DFT results

Within r²SCAN+rVV10, the reaction O-H* + B2H6 → O-BH2* + BH3* + H2 (with further changes of bonds) on amorphous SiO₂ with 4.1 OH/nm² (1.45 nm² cell) (remark: this method missed its lab check on barriers; one patch of a glass that a learned potential made; other bonds change too; the slab has a lower form) is found to have a ΔE‡ (from the adsorbed state) of 0.89 eV and a saddle-point energy relative to the isolated reactants of 0.51 eV.